DFT results

3C-SiC [F-43m], Sb on C's site
functional: r2SCAN with HSE06 band edges + a hydrogenic model with r2SCAN's band mass
remark: this method missed its lab check
charge-state transition level (+1/0) referenced to the VBM: 2.19 eV
charge-state transition level (+1/0) under the CBM: 0.04 eV

O-site N in amorphous In-Ga mixed oxide ([In]:[Ga] = 2:1), at an O position whose bonds measured 1.92 and 1.93 Å to Ga and 2.12 and 2.17 Å to In before the defect was created
functional: DFT-HSE06
remark: a learned potential made the glass; not checked against measurements, and a related check on crystals missed; one site in one model
charge-state transition level (+1/−1) referenced to the VBM: 1.58 eV